DFT results

Task: estimate the r2SCAN result for BaIr2 (space group P6/mmm).
Answer: imaginary dielectric function ε2 (interband only) at 3 eV 12 and imaginary dielectric function ε2 (interband only) at 5 eV 7.5

Q: What does r2SCAN give for Ti6IrZn5 (space group Cmmm)?
A: The imaginary dielectric function ε2 (interband only) at 0.5 eV is 39, the imaginary dielectric function ε2 (interband only) at 0.75 eV is 42, the imaginary dielectric function ε2 (interband only) at 1 eV is 38, the imaginary dielectric function ε2 (interband only) at 1.25 eV is 34, the imaginary dielectric function ε2 (interband only) at 1.5 eV is 35 and the imaginary dielectric function ε2 (interband only) at 2 eV is 23.

Task: estimate the r2SCAN result for Al2BaInMg (space group Imm2).
Answer: imaginary dielectric function ε2 (interband only) at 3 eV 16 and imaginary dielectric function ε2 (interband only) at 5 eV 3.9

Task: estimate the r2SCAN result for Ga4Ge4Sr3 (space group C2/m).
Answer: imaginary dielectric function ε2 (interband only) at 3 eV 18 and imaginary dielectric function ε2 (interband only) at 5 eV 7.4

Task: estimate the r2SCAN result for Mg5In2Ga5 (space group C2/m).
Answer: imaginary dielectric function ε2 (interband only) at 0.5 eV 158, imaginary dielectric function ε2 (interband only) at 0.75 eV 101, imaginary dielectric function ε2 (interband only) at 1 eV 71, imaginary dielectric function ε2 (interband only) at 1.25 eV 48, imaginary dielectric function ε2 (interband only) at 1.5 eV 41 and imaginary dielectric function ε2 (interband only) at 2 eV 28

Task: estimate the r2SCAN result for In3Ga2Sn3 (space group P-1).
Answer: imaginary dielectric function ε2 (interband only) at 0.5 eV 137, imaginary dielectric function ε2 (interband only) at 0.75 eV 112, imaginary dielectric function ε2 (interband only) at 1 eV 88, imaginary dielectric function ε2 (interband only) at 1.25 eV 65, imaginary dielectric function ε2 (interband only) at 1.5 eV 49 and imaginary dielectric function ε2 (interband only) at 2 eV 28

Task: estimate the r²SCAN+rVV10 result for BaNSnSr2 (space group P4/mmm).
Answer: imaginary dielectric function ε2 (interband only) at 0.5 eV 14, imaginary dielectric function ε2 (interband only) at 0.75 eV 6.8, imaginary dielectric function ε2 (interband only) at 1 eV 3.4, imaginary dielectric function ε2 (interband only) at 1.25 eV 1.7, imaginary dielectric function ε2 (interband only) at 1.5 eV 1.0 and imaginary dielectric function ε2 (interband only) at 2 eV 3.4

Q: What does r2SCAN give for HfVW (space group Imma)?
A: The imaginary dielectric function ε2 (interband only) at 3 eV is 19 and the imaginary dielectric function ε2 (interband only) at 5 eV is 10.

Q: What does r2SCAN give for Ba3YZn4 (space group P4/mmm)?
A: The imaginary dielectric function ε2 (interband only) at 3 eV is 4.6 and the imaginary dielectric function ε2 (interband only) at 5 eV is 3.4.

Q: What does r2SCAN give for LaMg2In2 (space group I4/mmm)?
A: The imaginary dielectric function ε2 (interband only) at 3 eV is 10 and the imaginary dielectric function ε2 (interband only) at 5 eV is 4.7.

Task: estimate the r2SCAN result for Ca3Ge3In2 (space group Cmcm).
Answer: imaginary dielectric function ε2 (interband only) at 3 eV 16 and imaginary dielectric function ε2 (interband only) at 5 eV 5.8

Q: What does r2SCAN give for MgP3Rh4Sr2 (space group P-4m2)?
A: The imaginary dielectric function ε2 (interband only) at 0.5 eV is 44, the imaginary dielectric function ε2 (interband only) at 0.75 eV is 39, the imaginary dielectric function ε2 (interband only) at 1 eV is 38, the imaginary dielectric function ε2 (interband only) at 1.25 eV is 26, the imaginary dielectric function ε2 (interband only) at 1.5 eV is 17 and the imaginary dielectric function ε2 (interband only) at 2 eV is 15.

Q: What does r2SCAN give for SrAg2Zn2 (space group I4/mmm)?
A: The imaginary dielectric function ε2 (interband only) at 0.5 eV is 66, the imaginary dielectric function ε2 (interband only) at 0.75 eV is 37, the imaginary dielectric function ε2 (interband only) at 1 eV is 31, the imaginary dielectric function ε2 (interband only) at 1.25 eV is 37, the imaginary dielectric function ε2 (interband only) at 1.5 eV is 23 and the imaginary dielectric function ε2 (interband only) at 2 eV is 11.

Q: What does r2SCAN give for Ir4LaY (space group F-43m)?
A: The imaginary dielectric function ε2 (interband only) at 0.5 eV is 91, the imaginary dielectric function ε2 (interband only) at 0.75 eV is 74, the imaginary dielectric function ε2 (interband only) at 1 eV is 59, the imaginary dielectric function ε2 (interband only) at 1.25 eV is 58, the imaginary dielectric function ε2 (interband only) at 1.5 eV is 49 and the imaginary dielectric function ε2 (interband only) at 2 eV is 32.

Task: estimate the r2SCAN result for Hf3Zr2In (space group Cmmm).
Answer: imaginary dielectric function ε2 (interband only) at 3 eV 15 and imaginary dielectric function ε2 (interband only) at 5 eV 7.6

Q: What does r2SCAN give for Ag5Au2Pd5 (space group C2/m)?
A: The imaginary dielectric function ε2 (interband only) at 3 eV is 10 and the imaginary dielectric function ε2 (interband only) at 5 eV is 4.6.